Simulation summary

HSE06 predicts that a Ga vacancy near the interface of SiO2 on the polar faces of Al0.25Ga0.75N (0.8 Å into the Al0.25Ga0.75N from interface 1, the metal face, (0001), of Al0.25Ga0.75N against SiO2, at a site bonded to 3 N + 1 O) (remark: one site in one model; the defect moves or rebonds away from this site; includes a wider rearrangement of the stack; not converged with the cell's size; this method missed its lab check; includes rebonding) has a position of the vertical +3 → +2 level above the top of the valence band of Al0.25Ga0.75N of 3.29 eV, a relaxation energy after the vertical transition from charge +3 to +2 of 1.63 eV, a position of the vertical +2 → +3 level above the top of the valence band of Al0.25Ga0.75N of -0.34 eV, a relaxation energy after the vertical transition from charge +2 to +3 of 2.01 eV and a ΔQ = (Σ m_i ΔR_i²)^½ between charge states +3 and +2 of 8.2 amu^½ Å.

HSE06 predicts that Ga_Si near the Si3N4/Al0.25Ga0.75N polar-face interfaces (Al0.25Ga0.75N(0001) metal face/a-Si3N4 interface 1, 5.6 Å into the Si3N4, at a site bonded to 4 N) (remark: one site in one model; this method missed its lab check) has a position of the vertical 0 → -1 level above the top of the valence band of Al0.25Ga0.75N of 2.82 eV, a relaxation energy after the vertical transition from charge 0 to -1 of 1.20 eV, a position of the vertical -1 → 0 level above the top of the valence band of Al0.25Ga0.75N of 0.74 eV, a relaxation energy after the vertical transition from charge -1 to 0 of 0.89 eV and a ΔQ = (Σ m_i ΔR_i²)^½ between charge states 0 and -1 of 1.9 amu^½ Å.

HSE06 predicts that N on O's site near the interface of Al2O3 on Al0.25Ga0.75N(0001) (1.0 Å into the amorphous Al2O3 from interface 1, the Ga face, (0001), of Al0.25Ga0.75N against Al2O3, at a site bonded to 2 Al + 1 Ga) (remark: one site in one model; the glass itself may hold the carrier; a nearby site is lower; a lower state of another sort isn't counted; includes a wider rearrangement of the stack; not converged with the cell's size; this method missed its lab check; includes rebonding) has a position of the vertical +4 → +3 level above the top of the valence band of Al0.25Ga0.75N of 2.66 eV, a relaxation energy after the vertical transition from charge +4 to +3 of 2.20 eV and a ΔQ = (Σ m_i ΔR_i²)^½ between charge states +4 and +3 of 6.6 amu^½ Å.